Formula; Space group; System; Method; Surface energy [J m⁻²]
ordered Hf0.5Ti0.5H2; R-3m; (11-20) surface plane, d_slab = 9.9 Å; PET-MAD-S 1.6 (machine-learned potential); 1.8